Calculated properties

individual Bi atom on the (111) surface of Pd
functional: PBEsol
distance to the nearest Pd atom (at the easiest hop's saddle): 2.55 Å
height above the clean surface's outermost atom (at the easiest hop's saddle): 2.00 Å
Bader charge (at the easiest hop's saddle): 0.61 e
magnitude of its Hirshfeld spin moment (at the easiest hop's saddle): 0.00 μB